Simulation summary

Q: What does rev-vdW-DF2 give for the reaction Ni(CO)3* → Ni(CO)2* + CO* on Al/Ni-terminated NiAl(110) precovered with 5.3 Al(CH3) per nm² (0.94 nm² cell) (remark: the barrier may be too low, as DFT didn't follow the whole path)?
A: The dTS(Ni-C), breaking bond is 2.73 angstrom, the magnitude of the imaginary vibrational wavenumber at the saddle point, slab kept rigid is 136 cm-1, the net atomic Bader charges summed over the adsorbate in the transition state is -1.42 e and the ZPE(TS) − ZPE(reactant state) is -0.03 eV.